DFT results

Crystal  Method  Remark  Result
single Ti adatom at a densely packed step edge of W(110)  transition-state theory on PBEsol with r2SCAN+rVV10's prefactor  the same calculation in r2SCAN+rVV10 missed its lab check on barriers  rate per path of hopping on the terrace (25 °C) 14000 s⁻¹; rate per path of hopping on the terrace (100 °C) 650000 s⁻¹; rate per path of hopping on the terrace (250 °C) 5.4e+07 s⁻¹; rate per path of hopping on the terrace (400 °C) 6.2e+08 s⁻¹
single adatom of Ag at a step of type A (square microfacet) on Hf(0001)  transition-state theory on PBEsol  the same calculation in r2SCAN+rVV10 missed its lab check on barriers; only a scale, as the barrier is under 3 kT  rate per path of hopping on the terrace (250 °C) 7.1e+10 s⁻¹; rate per path of hopping on the terrace (400 °C) 1.4e+11 s⁻¹
a single Au adatom at an A step (with a square microfacet) of Pd(111)  transition-state theory on RPBE with PBEsol's prefactor  the same calculation in r2SCAN+rVV10 missed its lab check on barriers; the slab's magnetism may be an artefact  rate per path of hopping on the terrace (25 °C) 2.2e+10 s⁻¹; rate per path of hopping on the terrace (100 °C) 5e+10 s⁻¹
a single Mo adatom at a B step (with a triangular microfacet) of Cu(111)  transition-state theory on RPBE with r2SCAN+rVV10's prefactor  the same calculation in r2SCAN+rVV10 missed its lab check on barriers; the adatom is metastable, as it's lower once it enters or rearranges the surface; only a scale, as the barrier is under 3 kT  rate per path of hopping on the terrace (25 °C) 5.4e+11 s⁻¹; rate per path of hopping on the terrace (100 °C) 5.9e+11 s⁻¹; rate per path of hopping on the terrace (250 °C) 6.6e+11 s⁻¹; rate per path of hopping on the terrace (400 °C) 7e+11 s⁻¹
single Nb adatom at a densely packed step edge of Ta(110)  transition-state theory on PBEsol  the same calculation in r2SCAN+rVV10 missed its lab check on barriers  rate per path of hopping on the terrace (25 °C) 300000 s⁻¹; rate per path of hopping on the terrace (100 °C) 7.1e+06 s⁻¹; rate per path of hopping on the terrace (250 °C) 2.6e+08 s⁻¹; rate per path of hopping on the terrace (400 °C) 1.9e+09 s⁻¹
single Fe adatom at a densely packed step edge of Ir(100)  transition-state theory on RPBE with r2SCAN+rVV10's prefactor  the same calculation in r2SCAN+rVV10 missed its lab check on barriers  rate per path of hopping on the terrace (25 °C) 0.0016 s⁻¹; rate per path of hopping on the terrace (100 °C) 2.0 s⁻¹; rate per path of hopping on the terrace (250 °C) 7000 s⁻¹; rate per path of hopping on the terrace (400 °C) 640000 s⁻¹